1. α-cristobalite SiO<sub>2</sub>(101) surface with 4.9 single silanol groups per nm², surface O atom (bonded to H and Si, and to Al of the adsorbate; 0.1 Å below the adsorbate-free surface's top heavy atom) beside the adsorbed product of the step O-AlEt2* + H2O → O-AlEt(OH)* + C2H6 (earlier: AlEt3 monomer binds at O-H and loses Et as C2H6), coverage 0.61 × 10¹⁴ cm⁻²: r2SCAN ΔSCF on r2SCAN+rVV10 geometries (remark: its lab check passed, but had no case like this; the product may have lower forms) E<sub>B</sub>(O 1s) (adsorbate-free surface E<sub>vac</sub> = 0, calibrated to one experimental line) 540.00 eV, O 1s relative binding energy (substrate line set to zero) 2.03 eV, initial-state contribution to the O 1s core-level shift relative to the substrate peak 1.71 eV, final-state component of the O 1s CLS (referenced to the substrate line) 0.32 eV
2. hydroxylated m-HfO<sub>2</sub>(-111) with terminal and bridging OH coverages of 2.3 and 2.3 nm⁻², O atom (in C8H21HfN2O; bonded to H and Hf, and to Hf of the surface; donating an H bond to O) of the adsorbed product of the step O-Hf(NEt2)3* + H2O → O-Hf(NEt2)2(OH)* + HNEt2 (earlier: Hf(NEt2)4 binds at O-H and loses NEt2 as HNEt2), coverage 0.76 × 10¹⁴ cm⁻²: PBEsol ΔSCF on r2SCAN+rVV10 geometries (remark: its lab check passed, but had no case like this; the product may have lower forms) E<sub>B</sub>(O 1s) (adsorbate-free surface E<sub>vac</sub> = 0, calibrated to one experimental line) 536.69 eV, O 1s relative binding energy (substrate line set to zero) 1.34 eV